Computed values

In2Ga2P2SbAs (Pm) | r2SCAN | mean bond length at the Sb site for 4-fold coordination 2.696 Å | mean bond length at the As site for 4-fold coordination 2.589 Å